Calculated properties

Mg2ZnAs2 (P3m1) by PET-MAD-S 1.6 (machine-learned potential) => E_form -0.6 eV per atom
SbGa₃Se₄S₂ (No. 8) by DFT-r2SCAN => E_form -0.6 eV per atom
PbSn₂S₂Se (No. 36) by DFT-HSE06 => E_form -0.4 eV per atom
ordered CaHf₀.₅Zr₀.₅Sb₀.₅P₁.₅ (No. 6) by DFT-PBEsol => E_form -1.1 eV per atom
PtRh2 (I4/mmm) by SCAN => E_form -0.1 eV per atom
Ag₂HgHfSTe₃ (No. 8) by PET-OMAD-S (machine-learned potential) => E_form -0.3 eV per atom
ordered Cd₀.₂₅Hg₀.₇₅Se₀.₂₅Te₀.₇₅ (No. 38) by DFT-r2SCAN => E_form -0.3 eV per atom
ordered In₀.₅Al₀.₅S₀.₂₅Se₀.₇₅ (No. 8) by DFT (LDA) (remark: doubtful: it includes the strain energy of another functional's geometry) => E_form -0.6 eV per atom